Within r2SCAN, IrCuO4 [I4_1md, no. 109] is found to have a volume per atom of 10.1 Å^3/atom.